{"formula": "amorphous SiO2 surface model (OH coverage = 4.1 nm⁻²)", "case": "band of the Si-O stretch of OH bonded to Si (mixed with the motion of the slab's own bonds; the lower in wavenumber of 2 such; one mode per cell) at the reacting site before the step O-H* + O-SiH3* → (O)2SiH2* + H2 (earlier: SiH3(NiPr2) binds at O-H and loses NiPr2 as HNiPr2), 1.5 nm² cell", "xc": "r²SCAN+rVV10", "remark": "one small patch, and a learned potential made the glass", "mean length of the stretching bonds [Å]": 1.629, "Cartesian force constant between the bond's two atoms (along the bond) [eV/Å²]": 26.1, "share of the named motion in the band [%]": 73}
{"formula": "NH2/NH-terminated β-Si3N4(0001) (6.0 NH2 nm⁻², 6.0 NH nm⁻²)", "case": "band of the N-H stretch of hydrogen-bonded NH bonded to two Si (the lower in wavenumber of 2 such; one mode per cell) at the reacting site after the step N-H* + SiH2I2 → N-SiH2I* + HI, 1.5 nm² cell", "xc": "GGA-PBEsol", "remark": "the product may have lower forms", "mean length of the stretching bonds [Å]": 1.050}
{"formula": "clean Si(111)-2×2 with adatoms", "case": "band of the symmetric Si-H stretch of SiH3 bonded to Si (one mode per cell) at the reacting site after the step SiH4(g) → SiH3* + H* (at an adatom and the nearest rest atom (bare Si and bare Si)), 1.5 nm² cell", "xc": "r²SCAN+rVV10", "remark": "the product may have lower forms", "mean length of the stretching bonds [Å]": 1.487, "Cartesian force constant between the bond's two atoms (along the bond) [eV/Å²]": 16.5}
{"formula": "hydroxylated (0001) surface of α-Al2O3 at a bridging OH coverage of 15.3 nm⁻²", "case": "band of the antisymmetric Mo-F stretch of F bonded to Mo (the lower in wavenumber of 2 such; 2 modes per cell) at the reacting site after the step O-MoF5* + H2O → O-MoF4(OH)* + HF (earlier: MoF6 binds at O-H and loses F as HF), 1.4 nm² cell", "xc": "rev-vdW-DF2", "remark": "the product may have lower forms", "mean length of the stretching bonds [Å]": 1.906}
{"formula": "hydroxylated (-111) face of monoclinic-phase HfO2 with singly coordinated OH at 2.3 nm⁻² and bridging OH at 2.3 nm⁻²", "case": "band of the Hf-O stretch of OH bonded to Hf (one mode per cell) at the reacting site before the step O-H* + MoO2Cl2 → O-MoO2Cl* + HCl, 1.3 nm² cell", "xc": "GGA-PBEsol", "mean length of the stretching bonds [Å]": 2.049}